Computed values

1. rhombohedral Ba₃In₄O₉ (R32), oxygen vacancy (V_O), Wyckoff position 9d at (0.46, 0, 0): r²SCAN with HSE06 band edges (remark: further charges may be stable; The perfect crystal gains by a distortion that a defect or a carrier set off in another calculation, so it is probably unstable at 0 K, and these numbers are for the undistorted form) transition level above valence band (+2/+1) 2.65 eV, transition level below conduction band (+2/+1) 0.43 eV, transition level above valence band (+1/0) 2.69 eV, transition level below conduction band (+1/0) 0.39 eV
2. Al5C3N (P63mc), N on Al's site, site 2b at 1/3 2/3 0.89: r²SCAN with HSE06 band edges (remark: further charges may be stable) transition level above valence band (0/-1) 1.46 eV, transition level below conduction band (0/-1) 0.17 eV, transition level above valence band (-1/-2) 1.55 eV, transition level below conduction band (-1/-2) 0.08 eV
3. orthorhombic As₆Ca₅Sn₂ (Pbam), arsenic vacancy (V_As), Wyckoff site 4h, x = 0.07, y = 0.39, z = 0.5: r²SCAN+rVV10 with HSE06 band edges (remark: further charges may be stable) transition level above valence band (+1/0) 0.79 eV, transition level below conduction band (+1/0) 0.01 eV
4. zinc-blende gallium(III) arsenide (F4̄3m), tellurium-vacancy pair (Te_As–V_Ga): DFT-HSE06 transition level above valence band (0/-1) 0.24 eV, transition level below conduction band (0/-1) 1.11 eV, transition level above valence band (-1/-2) 0.46 eV, transition level below conduction band (-1/-2) 0.88 eV
5. 4H-carborundum, chlorine-magnesium pair (Cl_C–Mg_Si): DFT-r2SCAN (remark: at or just beyond a band edge in HSE06) transition level above valence band (+2/+1) -0.19 eV
6. monoclinic LaP₃Si (P2₁/c), selenium-for-phosphorus substitution (Se_P), Wyckoff 4e, x = 0.32, y = 0.71, z = 0.74: DD-RSH-CAM (remark: further charges may be stable) transition level above valence band (+1/0) 1.19 eV, transition level below conduction band (+1/0) 0.02 eV
7. triclinic CaHfO₇Ti₂ (P1̄), cobalt-for-hafnium substitution (Co_Hf), Wyckoff position 2i (0.5, 0.76, 0.97): r²SCAN with HSE06 band edges (remark: further charges may be stable) transition level above valence band (+3/+2) 1.10 eV, transition level below conduction band (+3/+2) 3.53 eV, transition level above valence band (+2/0) 1.42 eV, transition level below conduction band (+2/0) 3.21 eV, transition level above valence band (0/-1) 1.53 eV, transition level below conduction band (0/-1) 3.10 eV
8. rhombohedral Ga₄HgP₄Se (R3m), silicon-for-gallium substitution (Si_Ga), 3a (0, 0, 0.8): r²SCAN with HSE06 band edges transition level above valence band (+1/0) 1.62 eV, transition level below conduction band (+1/0) 0.01 eV
9. monoclinic zirconium oxide (P2₁/c), gallium-silicon pair (Ga_Zr–Si_Zr): DFT-HSE06 transition level above valence band (0/-1) 1.03 eV, transition level below conduction band (0/-1) 4.18 eV
10. rutile stannic oxide, fluorine-for-oxygen substitution (F_O): DFT-HSE06 (remark: further charges may be stable) transition level above valence band (+1/0) 2.82 eV, transition level below conduction band (+1/0) 0.03 eV
11. tetragonal Ba₂F₆Zn (I4/mmm), oxygen-for-fluorine substitution (O_F), Wyck. 4c, x/a = 0, y/b = 0.5, z/c = 0: DFT-HSE06 transition level above valence band (+1/0) 0.95 eV, transition level below conduction band (+1/0) 6.38 eV, transition level above valence band (0/-1) 2.55 eV, transition level below conduction band (0/-1) 4.78 eV
12. HfSiO4 (I41/amd), La on Hf's site next to Si on Hf's site: PBE0 (remark: the host may rearrange around La_Hf–Si_Hf(+1)) transition level above valence band (+2/+1) 0.51 eV, transition level above valence band (+1/0) 1.15 eV
13. delta-germanium(IV) sulfide, native germanium interstitial (Geᵢ): DD-RSH-CAM (remark: further charges may be stable) transition level above valence band (+2/0) 1.93 eV, transition level below conduction band (+2/0) 2.18 eV
14. monoclinic GaLaTe₂ (P2₁/m), iodine-for-tellurium substitution (I_Te), Wyckoff 2e, x = 0.7, y = 0.25, z = 0.42: DFT-HSE06 transition level above valence band (+1/0) 1.52 eV, transition level below conduction band (+1/0) 0.00 eV
15. orthorhombic Si₂ON₂ (disilicon dinitride oxide) (Cmc2₁), molybdenum interstitial (Moᵢ): r²SCAN with HSE06 band edges (remark: further charges may be stable) transition level above valence band (-1/-3) 5.57 eV, transition level below conduction band (-1/-3) 1.04 eV
16. rock-salt magnesia, boron-lithium pair (B_Mg–Li_Mg): PBE0 (remark: at or just beyond a band edge in HSE06) transition level above valence band (-1/-2) 6.94 eV, transition level below conduction band (-1/-2) 0.34 eV